Calculated properties

Calculations on an O atom (bonded to 1 In, 1 Ga and 1 Zn; to 1 In, 1 Ga and 2 Zn without the defect; 2.72 Å from the defect) at an O vacancy (charge 0; the missing O was bonded to 1 In, 1 Ga and 1 Zn; nearest metals In at 1.4 Å, Ga at 1.6 Å, Zn at 2.3 Å, Zn at 2.8 Å and Zn at 3.0 Å) in a-InGaZnO4 with r²SCAN (remark: such values missed their lab check; a learned potential made the glass) yield a ¹⁷O QCC (C_Q) of 1.97 MHz and an electric field gradient asymmetry parameter of 0.18.